{"formula": "Mg2 S4 Sn1", "sg": "I-42m, No. 121", "case": "biaxially strained by +1.2% in the (100) plane", "xc": "DFT-r2SCAN", "calculated VBM–CBM gap [eV]": 2.98, "expt.": "unstrained Mg2 S4 Sn1 (orthorhombic, Pnma): band gap = 2.05 eV (approximate)"}
{"formula": "GeCl2F", "sg": "I4/mmm", "xc": "AM05", "calculated VBM–CBM gap [eV]": 0.62}
{"formula": "C6H14Cl4CoSb2", "sg": "P21/c", "xc": "HSE06+D3", "calculated VBM–CBM gap [eV]": 4.63}
{"formula": "scheelite-type RbReO4", "case": "+3% equibiaxial strain in (100), other strain components zero", "xc": "GW (G0W0 from PBE)", "calculated VBM–CBM gap [eV]": 7.34}
{"formula": "ordered MgS0.25Se0.75", "sg": "Amm2, No. 38", "case": "+3.6% equibiaxial strain in (001), other strain components zero", "xc": "DD-r²SCANH", "calculated VBM–CBM gap [eV]": 4.16}
{"formula": "As2 Ba1 Cd1 Cs2", "sg": "I4mm, No. 107", "xc": "DFT-HSE06", "calculated VBM–CBM gap [eV]": 0.95}
{"formula": "C4 N1 V4 W1", "sg": "R-3m, No. 166", "xc": "DFT-HSE06", "calculated VBM–CBM gap [eV]": 0.00}
{"formula": "Co3 W1", "sg": "Pm-3n, No. 223", "case": "NM calculation", "xc": "AM05", "calculated VBM–CBM gap [eV]": 0.00}
{"formula": "C10H10Cl4N2Pt", "sg": "C2/m, No. 12", "case": "at a pressure of 1 GPa", "xc": "rVV10", "calculated VBM–CBM gap [eV]": 0.80}
{"formula": "As2 C2 F12 N2 Te4", "sg": "P21/c, No. 14", "case": "at a pressure of 4 GPa", "xc": "HISS", "calculated VBM–CBM gap [eV]": 2.01}
{"formula": "Co4 Fe1 Ni12 Pt1", "sg": "P-1, No. 2", "case": "uniaxial strain ε = +1% along [100]", "xc": "DFT-PBEsol", "calculated VBM–CBM gap [eV]": 0.00}
{"formula": "N1 Pb1 Sc1 Ti1", "sg": "P-3m1, No. 164", "xc": "LDA (VWN)", "calculated VBM–CBM gap [eV]": 0.00}
{"formula": "C20H8S2", "sg": "P21/c, No. 14", "case": "at a pressure of 2 GPa", "xc": "DSH", "calculated VBM–CBM gap [eV]": 3.23}
{"formula": "rhombohedral Lu6MoO12", "sg": "R-3, No. 148", "xc": "DFT-HSE06", "calculated VBM–CBM gap [eV]": 3.64}
{"formula": "Fe4 Mn1 V5", "sg": "P4/mmm, No. 123", "xc": "DFT-r2SCAN", "remark": "doubtful", "calculated VBM–CBM gap [eV]": 0.00}
{"formula": "C14H16Ag2N6O8", "sg": "P-1, No. 2", "case": "at a pressure of 2 GPa", "xc": "rVV10", "calculated VBM–CBM gap [eV]": 2.54}
{"formula": "Al7 P6 Sb1", "sg": "Cm, No. 8", "xc": "evGW0@r²SCAN", "calculated VBM–CBM gap [eV]": 1.49}
{"formula": "Au2 B1", "sg": "Pnnm, No. 58", "case": "at a pressure of 4 GPa", "xc": "r²SCAN-L", "calculated VBM–CBM gap [eV]": 0.00}
{"formula": "Br1 Cl3 W1", "sg": "C2/m, No. 12", "case": "at a pressure of 1 GPa", "xc": "vdW-DF-C09", "calculated VBM–CBM gap [eV]": 0.00}
{"formula": "CsK2InBr4", "sg": "I4/mmm", "case": "at 1 GPa", "xc": "r²SCAN-L", "calculated VBM–CBM gap [eV]": 2.65}
{"formula": "Ca8Te3SeH8", "sg": "C2/m", "xc": "AM05", "calculated VBM–CBM gap [eV]": 1.23}
{"formula": "S3 Sb4", "sg": "R-3m, No. 166", "case": "biaxially strained by +1% in the (0001) plane", "xc": "HSEsol", "calculated VBM–CBM gap [eV]": 0.00}
{"formula": "Au5 Cr1", "sg": "Pm, No. 6", "xc": "DFT-HSE06", "calculated VBM–CBM gap [eV]": 0.00}
{"formula": "C8H9N3O2Se2", "sg": "P-1, No. 2", "case": "keeping the C8H9N3O2S2 lattice", "xc": "BEEF-vdW", "calculated VBM–CBM gap [eV]": 2.38}